First-principles data

[r2SCAN meta-GGA] gallium nitride, As-P pair (As_N–P_N), charge +2, C1 symmetry, atom: the defect's P, with 4 Ga and 1 As as neighbours: largest principal self-force constant with all other atoms frozen = 20.7 eV/Å², on-site force constant along the intermediate principal axis (all other atoms fixed) = 19.4 eV/Å², self-force constant along the softest principal axis with the rest of the lattice frozen = 8.09 eV/Å²
[ωB97M-V//r2SCAN+rVV10] fluorinated monoclinic ZrO2(-111), with 18.0 F per nm², ligand transfer F* + SiCl4 → Cl* + SiFCl3, which hands Cl to a top Zr atom (originally bonded to 5 F and 3 O), 1.33 nm² cell (remark: not checked against measurements; includes a rearrangement after desorption; the starting site has a lower form; the surface is metastable, as it has a lower form): energy change on desorption of the gaseous product = 0.04 eV